DFT results

Crystal & System & Method & Remark & Result \\
\hline
H-saturated Si(100)-2×1 (two H per dimer, one on each Si) & band of the rock of CH2 bonded to C and N (mixed with the rock of CH3 bonded to C; one mode per cell) at the reacting site after the step Si-H* + Hf(NEtMe)4 → Si-NEtMe* + HfH(NEtMe)3, 1.2 nm² cell & DFT-PBEsol & not checked against measurements; the product may have lower forms; rough, from few k-points & infrared band strength per cell, summed over the two in-plane axes 4.8 km/mol \\
gaseous Sn(C6H10NS2)2(C4H9)2 (C6H10NS2 has SMILES S=C([S-])N1CCCCC1, C4H9 has SMILES [CH2-]CCC) & from the crystal with space group C2/c, 2 formula units per primitive cell & rev-vdW-DF2 & - & net dipole moment 2.67 D; d_avg(Sn–S) 2.582 angstrom; d_avg(Sn–C) 2.188 angstrom \\
orthorhombic copper monoselenide & r2SCAN structure, axes a < b < c & r2SCAN + SOC & - & ρ₀λ product along a (constant mean free path approximation) 16.3 ×10⁻¹⁶ Ω m²; (ρ₀λ)_b, constant mean free path 18.5 ×10⁻¹⁶ Ω m²; c-axis ρ₀λ figure of merit in the constant-mean-free-path approximation 135 ×10⁻¹⁶ Ω m²; constant-mean-free-path ρλ (harmonic mean over the three principal axes) 24.4 ×10⁻¹⁶ Ω m² \\
bare Ir(111) & O atom (bonded to Ru) of intact adsorbed RuO4, coverage 0.98 per nm² & PBEsol ΔSCF on r2SCAN+rVV10 geometries & not checked against measurements; at best metastable, as a reacted form is lower & O 1s BE shift (after adding the work function of the surface without adsorbates, reference: O attached to Ru in RuO4 vapor) -4.41 eV \\
freestanding HfO2 membrane with (201) faces and 8 cation layers, derived from the antipolar orthorhombic Pbca polymorph & indexed on a 10.0 × 5.2 × 5.0 Å cell, bare & r2SCAN+rVV10 & not checked against measurements & mean QTAIM charge of the cations in cation plane 1 from the surface (top and bottom averaged) 2.58 e; mean QTAIM charge of the cations in cation plane 2 from the surface (top and bottom averaged) 2.65 e; mean QTAIM charge of the cations in cation plane 3 from the surface (top and bottom averaged) 2.66 e; mean QTAIM charge of the cations in cation plane 4 from the surface (top and bottom averaged) 2.66 e \\
Cu self-diffusion along the Σ13 (431)[-111] symmetric tilt grain boundary in fcc Cu & - & DFT-PBEsol & the same calculation in r2SCAN missed its lab check & activation enthalpy of diffusion in the [-111] direction, including any defect formation enthalpy 1.18 eV; activation enthalpy of diffusion in the [2-57] direction, including any defect formation enthalpy 1.18 eV; activation energy in the easiest direction minus the bulk value -0.89 eV \\
dissociation of adsorbed Ti(CH3)2 into Ti(CH2)(CH3)* and H* on Al-terminated Al3Ti(110) & - & harmonic transition-state theory on r2SCAN+rVV10//rev-vdW-DF2 & the same calculation in rev-vdW-DF2 missed its lab check on barriers; the barrier may be too low, as DFT didn't follow the whole path & log10 k_f(200 °C) in s⁻¹ 5.0; log10 k_f(300 °C) in s⁻¹ 6.4; log10 k_f(400 °C) in s⁻¹ 7.3 \\
gaseous Rh(C2H5)ClI(CO)2 & - & ωB97X-D3(BJ) & - & permanent electric dipole moment (μ) 1.96 D \\
tetragonal (P42/nmc) HfO2 with La on 6.25% of the cation sites, Al on 6.25% of the cation sites and compensating vacancies on 3.12% of the O sites & stress-free, one quasi-random Hf28La2Al2O62 cell & DFT-r2SCAN & the same calculation in r2SCAN+rVV10 missed its lab check; the polar phase is strongly distorted; the tetragonal cell is distorted, and is tetragonal only on average & energy relative to the polar orthorhombic Pca2_1 phase -39.6 meV per formula unit \\
non-crystalline In–Ga–Zn oxide with [In]:[Ga]:[Zn] = 2:3:1 & Ga atom (neighbours O at 1.80, 1.85, 1.90 and 1.92 Å; nearest metal Ga at 2.65 Å; 1.84 Å from the defect) at an O vacancy (charge +1; the missing O was bonded to 2 Ga and 1 Zn; nearest metals Ga at 1.8 Å, Zn at 2.1 Å, Ga at 2.2 Å, Zn at 2.8 Å and Ga at 3.2 Å) & LAK on r2SCAN geometries & not checked against measurements; a learned potential made the glass; it may ionize in a larger cell; the isotropic part lacks core polarization; this form is never the stable one in HSE06 & ⁶⁹Ga isotropic hyperfine coupling constant 66.4 MHz; principal ⁶⁹Ga hyperfine coupling constant of smallest magnitude 61.9 MHz; intermediate-magnitude principal value of the ⁶⁹Ga hyperfine tensor 63.2 MHz; principal value of A(⁶⁹Ga) with the largest magnitude 74.2 MHz \\
intact Ga–O bond near the amorphous HfO2/amorphous InGa3Zn2O8 interface & 1.6 Å into the amorphous InGa3Zn2O8 from interface 2, total charge 0, reaction: among the atoms of Ga-O + H2, a step that breaks Ga-O, In-O, In-O, Hf-O, Hf-H and H-H and forms In-H, O-Hf and O-H & r2SCAN+rVV10 & one path at one site in one model; a more direct path may be much lower; not checked against measurements & apparent activation energy relative to the separated neutral site and gas-phase H2 1.93 eV \\
HF-induced splitting of Sn(OH)2F-OSn(OH)3 (SnO2 model cluster) at its Sn–O bond with H3O⁺ as co-reactant under aqueous conditions & 3 further explicit waters, etchant at 1 mol/L, its parts already together, a path on which the metal first binds the new group & ωB97M-V/SMD//B3LYP-D4 & this method missed its lab check; the vibrations don't confirm a saddle; includes the metal's uptake of water; the metal may hold too few waters; forms with a further bridge, which can be much lower, were left out & relative Gibbs free energy of TS1 (Sn-F bond forming and 2 H transfers, 25 °C, separated reactants set to zero) -91.6 kJ mol⁻¹ \\
adsorbed HF on W(110) & - & optB88-vdW//rev-vdW-DF2 & the same calculation in rev-vdW-DF2 missed its lab check & E_ad (negative = bound) -0.31 eV \\
cubic scandia & W_Sc, on the 8a site with 6 O neighbours at a mean 2.12 Å, with the pure elements as reservoirs & rev-vdW-DF2 with HSE06 band edges & not checked against measurements & midgap formation energy 4.97 eV; lowest-formation-energy charge state at midgap 2 e \\
gaseous SiF3(NEt2)⁺ & doublet, cation of: (diethylamino)trifluorosilane & ωB97X-D3(BJ) & - & Si(center)–F(ligand) distance 1.556 angstrom; interatomic distance d(Si-N) 1.803 angstrom; smallest ∠(F–Si–F) 112 degrees; maximum F-Si-F angle 113 degrees; smallest angle between Si–F and Si–N bonds at the same Si atom 105 degrees; maximum F-Si-N angle 107 degrees \\
As substituting for Si at the coincidence interface of C54 TiSi2(001) with two sheets of graphene & substituting on the most open Si site, one solute atom per 0.59 nm², matched at 1:4 surface cells, rotated by 0.1°, graphene strained by -2.8% and -3.4%, with a the shortest axis and c the longest & r2SCAN+rVV10 & not checked against measurements; an idealized interface, with no sites tried inside the graphene & ΔE_seg from a substitutional site in bulk TiSi2 (negative = attractive) -0.90 eV \\